First-principles data

AlBr2–Cl bond-breaking step AlBr2Cl* → AlBr2* + Cl* on Al-terminated D023-ZrAl3(110) by RPBE//rev-vdW-DF2 (remark: this method puts whole depositions too far uphill) -> reaction energy (each species adsorbed separately) -0.15 eV
elementary step HCOOH(ad) → HCOO(ad) + H(ad) on acac-modified Rh(111) (ligand density 1.9 nm⁻²), 1.57 nm² cell, acac: acetylacetonate by rev-vdW-DF2 (remark: not checked against measurements) -> reaction energy (each species adsorbed separately) -0.55 eV
α-cristobalite SiO2(101) surface with 4.9 single silanol groups/nm², reaction Si-O-H* + SiH3(NiPr2) → Si-O-SiH3* + HNiPr2 (next cycle's ligand exchange; following O-H* + SiCl4 → O-SiCl3* + HCl and then O-SiCl3* + H2O → O-SiCl2(OH)* + HCl and then O-SiCl2(OH)* + H2O → O-SiCl(OH)2* + HCl and then O-SiCl(OH)2* + H2O → O-Si(OH)3* + HCl; the grafted Si is bonded to one O of the surface), 1.63 nm² supercell by rev-vdW-DF2//r2SCAN+rVV10 (remark: not checked against measurements; the by-product is still bonded) -> reaction energy (from the separated reactants to the adsorbed products, before desorption) -0.62 eV, desorption energy of the gaseous product 0.02 eV
surface step Si2H6* + Cl* → SiH3SiH2* + HCl* on the Si-terminated (112) surface of tetragonal MoSi2 with 4.8 pre-adsorbed Cl per nm², surface cell area 1.24 nm² by RPBE//rev-vdW-DF2 (remark: not checked against measurements; the surface itself rearranges; the layer rearranges into a higher form than its reference, and a lower one may exist) -> reaction energy (each species adsorbed separately) 0.69 eV
elementary step CH2CCH* → CHCCH* + H* at the Al/Ru-terminated (110) surface of RuAl by RPBE//rev-vdW-DF2 (remark: not checked against measurements) -> reaction energy (each species adsorbed separately) 0.28 eV
clean Ir(111), reaction Mo(CO)6 → Mo(CO)5* + CO* (dissociative adsorption), 1.02 nm² surface cell by rev-vdW-DF2//r2SCAN+rVV10 (remark: not checked against measurements) -> reaction energy (from the separated reactants to the product, at the best site found) -3.25 eV
Si(110), with one H on each top Si atom, etch step (*Si)(*SiH)SiI2 + HI(g) → (*Si)SiI3 + *SiH2 (HI breaking the Si-Si chain bond; once the site has reacted with 1 HI), 1.25 nm² cell by RPBE//r2SCAN+rVV10 (remark: not checked against measurements; other bonds change too) -> reaction energy (from the separated reactants to the product) -2.03 eV
surface reaction Mo(C6H6)2_ads → Mo(C6H6)_ads + C6H6_ads on Mo(110) with an O precoverage of 11.4 × 10¹⁴ atoms/cm², surface cell area 1.75 nm² by RPBE//rev-vdW-DF2 (remark: this method puts whole depositions too far uphill; includes a transfer of charge that depends on the cell, and is probably overstated; the layer rearranges into a higher form than its reference, and a lower one may exist; the layer has a lower arrangement that the search missed) -> reaction energy (each species adsorbed separately) 1.19 eV
Ge(111), with one H on each top Ge atom, etch step (*Ge)GeF3 + HF(g) + NH3(g) → *GeH + GeF4(g) + NH3(g) (HF breaking the last Ge-Ge back bond, with NH3 as the proton's relay; once the site has reacted with 2 HF), 1.25 nm² cell by r2SCAN+rVV10 (remark: not checked against measurements; may include the relief of strain in an etched pit) -> reaction energy (from the separated reactants to the separated products) 0.21 eV, reaction energy (from the separated reactants to the adsorbed products, before desorption) -0.35 eV, desorption energy of both gaseous products 0.55 eV
the reaction Ru(PhEt)(chd)* → Ru(PhEt)* + chd* on Ru(10-11), PhEt: ethylbenzene, chd: 1,3-cyclohexadiene by r2SCAN+rVV10//rev-vdW-DF2 (remark: this method puts whole depositions too far uphill; an adsorbed state has a lower form, perhaps behind a barrier) -> reaction energy (each species adsorbed separately) -3.22 eV
CH3CCHC(CH2)O* → CH3CCHCCH2* + O*, Al/Cu-terminated θ-CuAl2(101) by rev-vdW-DF2 (remark: not checked against measurements) -> reaction energy (each species adsorbed separately) -0.91 eV
bare α-Al2O3(0001), ligand transfer O* + COCl2 → O-COCl* + Cl*, which hands Cl to a top Al atom (originally bonded to 3 O), 1.37 nm² cell by HSE06-D3(BJ)//r2SCAN+rVV10 (remark: not checked against measurements; includes a rearrangement of the surface) -> reaction energy (from the separated reactants to the product) -2.44 eV
elementary step HfI4* → HfI3* + I* at the Hf/N-terminated (100) surface of HfN by RPBE//rev-vdW-DF2 (remark: this method puts whole depositions too far uphill) -> reaction energy (each species adsorbed separately) 0.16 eV
β-Si3N4(0001) (NH2: 6.0 nm⁻², NH: 6.0 nm⁻²), etch step (*N)2(*NH)Si(OH) + HCl(g) → (*N)2(*NH)SiCl + H2O(g) (HCl replacing OH), 1.50 nm² surface cell by rev-vdW-DF2//r2SCAN+rVV10 (remark: not checked against measurements) -> reaction energy (from the separated reactants to the separated products) 0.27 eV, reaction energy (from the separated reactants to the adsorbed products, before desorption) -0.14 eV, desorption energy of the gaseous product 0.41 eV
organosilicate glass (SiCOH) with one methyl group to three Si (modelled as Si30C10O55H30), reaction Si-CH3 + HBr → Si-Br + CH4 of one molecule with one Si-CH3 bond, mean over 3 typical bonds by rev-vdW-DF2 on r2SCAN+rVV10 geometries (remark: the same calculation in r2SCAN+rVV10 missed its lab check on reaction energies; the glass is a bond-switching model) -> reaction energy (from the free gas and the empty glass, with the by-product removed to the gas, negative if favourable) -0.86 eV
elementary step SiF3I* → SiF2I* + F* at the Co/Si-terminated (110) surface of CoSi2 by r2SCAN+rVV10//rev-vdW-DF2 (remark: not checked against measurements) -> reaction energy (each species adsorbed separately) -0.95 eV